Calculated properties

When Th<sub>2</sub>PPo (R-3m) is calculated with DFT-r2SCAN, the ρ(300 K) is 33.7 μΩ·cm.

We ran DFT-PBE on ScPtAl (Pnma) (wavelength: 633, thickness: 10) and found that its C* value in CIELAB colour space is 4, its total solar absorptance of a smooth, flat surface is 42 %, its visible light transmittance of a 10 nm thick film is 25 % and its energy width of the hyperbolic regime is 0.00 eV.

When magnesium chlorite (P-1) is calculated with r2SCAN+rVV10, the D<sub>calc</sub> is 2.81 g/cm³, the E<sub>hull</sub> (compound itself excluded from the hull) is 225 meV/atom and the atomization energy per atom is 3.03 eV/atom.

When Ac<sub>3</sub>GaO<sub>6</sub> (Cmc2<sub>1</sub>) is calculated with DFT-r2SCAN, the D<sub>calc</sub> is 8.09 g/cm³, the E<sub>hull</sub> (compound itself excluded from the hull) is 7 meV/atom and the atomization energy per atom is 6.34 eV/atom.

When bismuth magnesium titanate (R3) is calculated with DFT-HSE06, the average volume per atom is 12.6 Å^3/atom.

When SrRh<sub>2</sub>O<sub>4</sub> (P2<sub>1</sub>/m) is calculated with DFT-r2SCAN, the total magnetic moment per atom is 0.00 μB per atom.

When w-BN (P63mc) is calculated with DFT-r2SCAN, the high-frequency dielectric constant ε<sub>∞</sub> is 4.46, the frequency of the lowest Γ-point optical mode is 487 cm^-1, the wavenumber of the highest vibrational mode at the Brillouin zone center with TO–LO splitting is 1300 cm^-1 and the mean wavenumber of the polar vibrational modes is 1044 cm^-1. Experimentally, BN (zincblende, F-43m) has an electronic permittivity of 4.5.

We ran r2SCAN+rVV10 on KThSe4 (Pmmm) and found that its ΔH<sub>f</sub> is -1.33 eV/atom.

We ran DFT-r2SCAN on Li2Cd2In (R-3m) and found that its D<sub>calc</sub> is 5.99 g/cm³, its E<sub>hull</sub> (compound itself excluded from the hull) is 29 meV/atom, its atomization energy per atom is 1.80 eV/atom and its total density of states (TDOS) at E<sub>F</sub> is 0.20 per eV per atom.

When BaHI (P4/nmm) is calculated with DFT-r2SCAN, the pressure coefficient of the mean refractive index is 28.74 10⁻³ per GPa, the highest photoelastic stress coefficient is 10.12 per TPa and the maximum M<sub>2</sub> (longitudinal acoustic mode) is 47.3 10⁻¹⁵ s³/kg.

We ran DFT-r2SCAN on RbBaIrH<sub>6</sub> (F-43m) and found that its ΔH<sub>f</sub> is -0.62 eV/atom.

We ran DFT-HSE06 on LiBeH3 (C2) and found that its theoretical E<sub>g</sub> (direct) is 6.23 eV.